* SrPd5 (P6/mmm): DFT (PBEsol) (remark: not checked against measurements) product of bulk resistivity and electron mean free path for current along a, with constant mean free path 12.3 ×10⁻¹⁶ Ω m², product of bulk resistivity and electron mean free path for current along c, with constant mean free path 7.01 ×10⁻¹⁶ Ω m², directionally averaged resistivity–mean free path product, constant-λ approximation 9.81 ×10⁻¹⁶ Ω m²
* LuCoGe₂ (Cmcm), at the r2SCAN equilibrium geometry, lattice constants ordered a < c < b: r²SCAN+SOC product of bulk resistivity and electron mean free path for current along a, with constant mean free path 11.3 ×10⁻¹⁶ Ω m², (ρ₀λ)_b, constant mean free path 38.3 ×10⁻¹⁶ Ω m², product of bulk resistivity and electron mean free path for current along c, with constant mean free path 8.96 ×10⁻¹⁶ Ω m², resistivity × mean free path (constant MFP, based on direction-averaged conductivity) 13.3 ×10⁻¹⁶ Ω m²
* Pd₂In₃ (P3̄m1): HSE06 hybrid DFT (remark: not checked against measurements) product of bulk resistivity and electron mean free path for current along a, with constant mean free path 13.0 ×10⁻¹⁶ Ω m², product of bulk resistivity and electron mean free path for current along c, with constant mean free path 19.0 ×10⁻¹⁶ Ω m², directionally averaged resistivity–mean free path product, constant-λ approximation 14.5 ×10⁻¹⁶ Ω m²
* YRhGe (Pnma), r2SCAN-relaxed structure, b < a < c: DFT (PBEsol) product of bulk resistivity and electron mean free path for current along a, with constant mean free path 27.4 ×10⁻¹⁶ Ω m², (ρ₀λ)_b, constant mean free path 16.6 ×10⁻¹⁶ Ω m², product of bulk resistivity and electron mean free path for current along c, with constant mean free path 26.2 ×10⁻¹⁶ Ω m², resistivity × mean free path (constant MFP, based on direction-averaged conductivity) 22.3 ×10⁻¹⁶ Ω m²
* LuCoC₂ (Amm2), crystal structure from r²SCAN, cell edges a, b, c in order of increasing length: r²SCAN+SOC product of bulk resistivity and electron mean free path for current along a, with constant mean free path 13.9 ×10⁻¹⁶ Ω m², (ρ₀λ)_b, constant mean free path 32.8 ×10⁻¹⁶ Ω m², product of bulk resistivity and electron mean free path for current along c, with constant mean free path 27.3 ×10⁻¹⁶ Ω m², resistivity × mean free path (constant MFP, based on direction-averaged conductivity) 21.6 ×10⁻¹⁶ Ω m²
* Tl (Im-3m), r2SCAN structure: r²SCAN+SOC (remark: the lattice has imaginary phonons at 295 K in one or more functionals) product of bulk resistivity and electron mean free path, ρ₀λ, for constant mean free path 10.5 ×10⁻¹⁶ Ω m²
* YZnAl (P63/mmc), r2SCAN structure: HSE06 hybrid DFT product of bulk resistivity and electron mean free path for current along a, with constant mean free path 15.0 ×10⁻¹⁶ Ω m², product of bulk resistivity and electron mean free path for current along c, with constant mean free path 21.7 ×10⁻¹⁶ Ω m², resistivity × mean free path (constant MFP, based on direction-averaged conductivity) 16.7 ×10⁻¹⁶ Ω m²
* TaPd₂ (Immm): HSE06 hybrid DFT (remark: not checked against measurements) product of bulk resistivity and electron mean free path for current along a, with constant mean free path 7.39 ×10⁻¹⁶ Ω m², (ρ₀λ)_b, constant mean free path 8.22 ×10⁻¹⁶ Ω m², product of bulk resistivity and electron mean free path for current along c, with constant mean free path 18.7 ×10⁻¹⁶ Ω m², directionally averaged resistivity–mean free path product, constant-λ approximation 9.66 ×10⁻¹⁶ Ω m²
* β-tungsten diphosphide, at the r2SCAN equilibrium geometry, lattice constants ordered a < c < b: r²SCAN+SOC product of bulk resistivity and electron mean free path for current along a, with constant mean free path 38.6 ×10⁻¹⁶ Ω m², (ρ₀λ)_b, constant mean free path 73.8 ×10⁻¹⁶ Ω m², product of bulk resistivity and electron mean free path for current along c, with constant mean free path 30.9 ×10⁻¹⁶ Ω m², resistivity × mean free path (constant MFP, based on direction-averaged conductivity) 41.8 ×10⁻¹⁶ Ω m²
* Ti2TlC (P63/mmc), r2SCAN structure: HSE06 hybrid DFT product of bulk resistivity and electron mean free path for current along a, with constant mean free path 15.2 ×10⁻¹⁶ Ω m², product of bulk resistivity and electron mean free path for current along c, with constant mean free path 77.3 ×10⁻¹⁶ Ω m², resistivity × mean free path (constant MFP, based on direction-averaged conductivity) 20.8 ×10⁻¹⁶ Ω m²
* TaZn₂ (P6₃/mmc), at the r2SCAN equilibrium geometry: DFT (PBEsol) product of bulk resistivity and electron mean free path for current along a, with constant mean free path 34.1 ×10⁻¹⁶ Ω m², product of bulk resistivity and electron mean free path for current along c, with constant mean free path 21.7 ×10⁻¹⁶ Ω m², resistivity × mean free path (constant MFP, based on direction-averaged conductivity) 28.7 ×10⁻¹⁶ Ω m²
* B2 CaCd (Pm3̄m), at the r2SCAN equilibrium geometry: r2SCAN meta-GGA product of bulk resistivity and electron mean free path, ρ₀λ, for constant mean free path 10.6 ×10⁻¹⁶ Ω m²
* L12 TiIr3 (Pm-3m), r2SCAN structure: r2SCAN meta-GGA product of bulk resistivity and electron mean free path, ρ₀λ, for constant mean free path 8.04 ×10⁻¹⁶ Ω m²
* D88 pentatitanium trisilicide: LAK (remark: not checked against measurements) product of bulk resistivity and electron mean free path for current along a, with constant mean free path 27.2 ×10⁻¹⁶ Ω m², product of bulk resistivity and electron mean free path for current along c, with constant mean free path 16.0 ×10⁻¹⁶ Ω m², directionally averaged resistivity–mean free path product, constant-λ approximation 22.1 ×10⁻¹⁶ Ω m²
* MgAl₂Si₂ (P3̄m1), at the r2SCAN equilibrium geometry: r2SCAN meta-GGA product of bulk resistivity and electron mean free path for current along a, with constant mean free path 71.4 ×10⁻¹⁶ Ω m², product of bulk resistivity and electron mean free path for current along c, with constant mean free path 61.0 ×10⁻¹⁶ Ω m², resistivity × mean free path (constant MFP, based on direction-averaged conductivity) 67.6 ×10⁻¹⁶ Ω m²
* LuPtP (P-6m2), r2SCAN structure: LAK (remark: the lattice has imaginary phonons at 295 K in one or more functionals) product of bulk resistivity and electron mean free path for current along a, with constant mean free path 18.4 ×10⁻¹⁶ Ω m², product of bulk resistivity and electron mean free path for current along c, with constant mean free path 14.6 ×10⁻¹⁶ Ω m², resistivity × mean free path (constant MFP, based on direction-averaged conductivity) 16.9 ×10⁻¹⁶ Ω m²
* Sc3RhC4 (C2/m), r2SCAN structure, axes c < a < b: HSE06 hybrid DFT resistivity × mean free path (constant MFP, based on direction-averaged conductivity) 43.7 ×10⁻¹⁶ Ω m²
* SrHg (Pm-3m), r2SCAN structure: r2SCAN meta-GGA product of bulk resistivity and electron mean free path, ρ₀λ, for constant mean free path 13.6 ×10⁻¹⁶ Ω m²
* Rh₂Ga₉ (Pc), r2SCAN-relaxed structure, b < a < c: DFT (PBEsol) resistivity × mean free path (constant MFP, based on direction-averaged conductivity) 29.4 ×10⁻¹⁶ Ω m²
* Ca2Pd2Cd (Immm), r2SCAN structure, axes a < b < c: DFT (PBEsol) product of bulk resistivity and electron mean free path for current along a, with constant mean free path 10.6 ×10⁻¹⁶ Ω m², (ρ₀λ)_b, constant mean free path 15.5 ×10⁻¹⁶ Ω m², product of bulk resistivity and electron mean free path for current along c, with constant mean free path 18.6 ×10⁻¹⁶ Ω m², resistivity × mean free path (constant MFP, based on direction-averaged conductivity) 14.1 ×10⁻¹⁶ Ω m²
* Au₂TiAl (Fm3̄m): HSE06 hybrid DFT (remark: not checked against measurements; the lattice has imaginary phonons at 295 K in one or more functionals; this method has a lower state, which isn't used) product of bulk resistivity and electron mean free path, ρ₀λ, for constant mean free path 13.4 ×10⁻¹⁶ Ω m²
* LaNiGa (P2₁/c), crystal structure from r²SCAN, cell edges a, b, c in order of increasing length: DFT (PBEsol) resistivity × mean free path (constant MFP, based on direction-averaged conductivity) 26.4 ×10⁻¹⁶ Ω m²
* L12 Al3Sc (Pm-3m): TASK (remark: not checked against measurements) product of bulk resistivity and electron mean free path, ρ₀λ, for constant mean free path 13.5 ×10⁻¹⁶ Ω m²
* Ir3Si (I4/mcm), r2SCAN structure: r2SCAN meta-GGA product of bulk resistivity and electron mean free path for current along a, with constant mean free path 19.1 ×10⁻¹⁶ Ω m², product of bulk resistivity and electron mean free path for current along c, with constant mean free path 18.4 ×10⁻¹⁶ Ω m², resistivity × mean free path (constant MFP, based on direction-averaged conductivity) 18.8 ×10⁻¹⁶ Ω m²